Formula & System & Functional & Remark & Atoms-in-molecules (AIM) net molecular charge [e] & Molecular spin population as a fraction of that of the isolated molecule & Bond length of the molecule [Å] & Greatest distance moved by any atom of the glass [Å] & Distortion energy of the glass matrix [eV] \\
\hline
a-La$_2$Si$_2$O$_7$ & one triplet O2 molecule, static geometry at the minimum-energy site of one simulation cell, centre 2.81 Å from the closest atom of the guest-free glass, closest contact O···O = 2.65 Å & r2SCAN+rVV10 & a learned potential made the glass; the search can miss sites where the gas takes an electron or reacts & -0.10 & 0.96 & 1.230 & 0.15 & 0.04 \\